Calculated properties

We ran PBE+D3(BJ) on a 2D slab of BiSbTe3 (space group R3m) (number of layers: 2) (remark: doubtful) and found that its ionization potential is 4.76 eV.